When Sb2ZrO5 (Cmc2_1, no. 36) is calculated with DFT (PBEsol), the me* is 0.68 m_0.
We ran MACE-MPA-0 (machine-learned potential) on Sr3PtO4 (I4/mmm) and found that its Voigt–Reuss–Hill shear modulus is 26.84 GPa, its Hill Young's modulus EH is 73.32 GPa, its second-order elastic constant C11 is 214.1 GPa, its second-order elastic constant C12 is 106.8 GPa, its second-order elastic constant C13 is 22.07 GPa and its second-order elastic constant C33 is 140.0 GPa.
When VNbC2 (P-6m2, no. 187) is calculated with DFT (PBEsol), the atomic volume is 11.7 A^3/atom.
When InGaSTe2 (Cc) is calculated with HSE06 hybrid DFT (remark: doubtful: it includes the strain energy of another functional's geometry), the excess enthalpy over a mechanical mixture of Cc Ga2STe2 and Cc In2STe2 is 0.617 meV per atom.
When KIF (I4/mmm, no. 139) is calculated with DFT (PBEsol), the lowest optical-branch frequency at the BZ center (negative for an imaginary mode) is 46.40 cm⁻¹.
We ran DFT-LDA on Na2MnSnCl6 (R3, no. 146) and found that its calculated band-gap energy is 1.59 eV.
We ran HISS on Y2Cl2IBr3 (P1, no. 1) and found that its calculated band-gap energy is 5.12 eV.
When Ba2OS (R-3m, no. 166) is calculated with HSE06 hybrid DFT, the calculated minimum direct band gap is 3.162 eV.
We ran PET-OMat-S (machine-learned potential) on Cd3Zn3S2Se4 (P3m1, no. 156) and found that its lowest optical-branch frequency at the BZ center (negative for an imaginary mode) is 26.10 cm⁻¹.
We ran BEEF-vdW on La3Ni2Au (P4/mmm, no. 123) and found that its density of electronic states g(E) within roughly 0.2 eV on either side of the Fermi level is 1.011 states/eV per atom, its Voigt–Reuss–Hill shear modulus is 16.26 GPa, its Hill Young's modulus EH is 44.83 GPa, its second-order elastic constant C11 is 91.21 GPa, its second-order elastic constant C12 is 43.51 GPa and its second-order elastic constant C13 is 48.57 GPa.
When Nb5Ir (Cmmm, no. 65) is calculated with SevenNet-l3i5 (machine-learned potential), the formation energy is -0.19 eV per atom.
When Cd3ZnTe4 (P-43m) is calculated with r2SCAN meta-GGA, the atomic volume is 33.5 A^3/atom.
When MgCd2Hg2Te5 (R3m) is calculated with r2SCAN+SOC, the formation energy is -0.52 eV per atom.
When CaMnCr4Se8 (F-43m) (+1% uniaxial strain along [111], other dimensions held) is calculated with DFT (PBEsol), the largest on-site spin moment is 4.217 μB, the elastic strain energy is 0.666 meV per atom and the uniaxial normal stress (compression negative) is 0.969 GPa.
When Rb2TiCl6 (R-3, no. 148) (cell parameters taken from Rb2ZrCl6) is calculated with DSH, the calculated band-gap energy is 5.75 eV.
When SrYF5 (P-1, no. 2) is calculated with GW (G0W0@HSE06), the calculated minimum direct band gap is 9.856 eV.
We ran DFT-LDA on HgPO2I (P2_1/m, no. 11) and found that its directionally averaged hole effective mass (harmonic mean) is 1.148 m_0.
When La2AlInO6 (R-3, no. 148) is calculated with DFT-LDA, the calculated band-gap energy is 4.07 eV.
We ran HSE06 hybrid DFT on Hf3SiO8 (P-43m, no. 215) and found that its calculated minimum direct band gap is 6.011 eV.
We ran DFT-LDA on ZrPdSn (P6_3/mmc, no. 194) and found that its density of electronic states g(E) within roughly 0.2 eV on either side of the Fermi level is 0.644 states/eV per atom and its energy relative to the F-43m phase is 112.4 meV per atom.
When SnPb3SSe2Te (Pmm2, no. 25) is calculated with DFT (PBEsol), the calculated band-gap energy is 0.00 eV.
When ZnHfN2 (I-42d) (+1.6% biaxial strain in the (001) plane) is calculated with mTASK, the calculated minimum direct band gap is 3.973 eV.
When Mn2GeS4 (I-42m, no. 121) is calculated with DFT (PBEsol), the lowest optical-branch frequency at the BZ center (negative for an imaginary mode) is 71.81 cm⁻¹.
We ran r2SCAN meta-GGA on InGaAs2 (Cm, no. 8) ((001) plane strained biaxially by +0.75%) and found that its elastic strain energy is 1.006 meV per atom and its average in-plane stress (tensile positive) is 0.833 GPa.